HSE06 predicts that Li3Cr2VO6 (C2/m, #12) has a computed least direct gap of 3.16 eV.